HSE gives oxygen vacancy (V_O) close to the interface between amorphous HfO<sub>2</sub> and amorphous Al<sub>2</sub>O<sub>3</sub> (0.5 Å into the amorphous Al2O3 from interface 2, at a site bonded to 2 Al + 1 Hf) (remark: one site in one model; a metastable level; the glass itself may hold the carrier; this method missed its lab check; includes rebonding) a vertical CTL (-1 → -2) referenced to the VBM of a-HfO<sub>2</sub> of 5.69 eV, a Franck-Condon relaxation energy in charge state -2 after the vertical transition from -1 of 0.80 eV, a vertical CTL (-2 → -1) referenced to the VBM of a-HfO<sub>2</sub> of 3.98 eV, a Franck-Condon relaxation energy in charge state -1 after the vertical transition from -2 of 0.91 eV and a ΔQ = (Σ m<sub>i</sub> ΔR_i²)^½ between charge states -1 and -2 of 6.9 amu^½ Å. HSE gives H interstitial near the amorphous HfO<sub>2</sub>/amorphous SiO<sub>2</sub> interface (2.3 Å into the amorphous SiO2 from interface 2, bonded to 1 O at charge +1, bonded to 1 Si at charge -1) (remark: one site in one model; a metastable level; includes a wider rearrangement of the stack; the H stays a proton, with its electrons on the stack's own atoms; its depth differs with its charge; this method missed its lab check; includes rebonding) a vertical CTL (0 → +1) referenced to the VBM of a-HfO<sub>2</sub> of 1.20 eV, a Franck-Condon relaxation energy in charge state +1 after the vertical transition from 0 of 3.93 eV and a ΔQ = (Σ m<sub>i</sub> ΔR_i²)^½ between charge states +1 and 0 of 13.9 amu^½ Å.